Within r²SCAN, Al3Cu (Pm-3m) is found to have a polycrystalline transverse sound velocity of 3.317 km s⁻¹ and an elastic Debye temperature θ$_D$ of 451.3 K.

SnSi3Ge4 (P-43m) was studied in PBEsol, where its polycrystalline transverse sound velocity equals 3.273 km s⁻¹ and its elastic Debye temperature θ$_D$ equals 379.9 K.

AgMg$_2$GaSe$_2$S$_2$ (Pmn2$_1$) was studied in PET-MAD-S 1.6 (machine-learned potential), where its polycrystalline transverse sound velocity equals 2.175 km s⁻¹ and its elastic Debye temperature θ$_D$ equals 252.9 K.

Within MACE-MPA-0 (machine-learned potential), Ga$_2$AlAs$_3$ (Cc) is found to have a polycrystalline transverse sound velocity of 2.680 km s⁻¹ and an elastic Debye temperature θ$_D$ of 310.6 K.

Sn$_4$S$_5$TeSe$_2$ (Cm) was studied in PET-OMat-S (machine-learned potential), where its polycrystalline transverse sound velocity equals 2.107 km s⁻¹ and its elastic Debye temperature θ$_D$ equals 233.6 K.

Sr$_4$Te$_3$S (Pm$\bar{3}$m) was studied in MACE-MPA-0 (machine-learned potential), where its polycrystalline transverse sound velocity equals 2.248 km s⁻¹ and its elastic Debye temperature θ$_D$ equals 225.7 K.

Na$_2$NbSbO$_6$ (R3) was studied in PBE, where its polycrystalline transverse sound velocity equals 2.837 km s⁻¹ and its elastic Debye temperature θ$_D$ equals 395.9 K.

Within PET-MAD-S 1.6 (machine-learned potential), Cu2AlInW4O16 (C2) is found to have a polycrystalline transverse sound velocity of 2.565 km s⁻¹ and an elastic Debye temperature θ$_D$ of 383.5 K.

Within PBEsol, LaYP$_2$O$_8$ (I$\bar{4}$m2) is found to have a polycrystalline transverse sound velocity of 3.233 km s⁻¹ and an elastic Debye temperature θ$_D$ of 462.7 K.

Within PET-OMat-S (machine-learned potential), ScIn$_2$Al$_2$GaN$_6$ (Cm) is found to have a polycrystalline transverse sound velocity of 3.703 km s⁻¹ and an elastic Debye temperature θ$_D$ of 521.4 K.

Sc$_2$TaNbO$_8$ (C222) was studied in MACE-MPA-0 (machine-learned potential), where its polycrystalline transverse sound velocity equals 3.122 km s⁻¹ and its elastic Debye temperature θ$_D$ equals 438.5 K.

Si2Ge5C (P-42m) was studied in PET-OMat-S (machine-learned potential), where its polycrystalline transverse sound velocity equals 3.425 km s⁻¹ and its elastic Debye temperature θ$_D$ equals 418.6 K.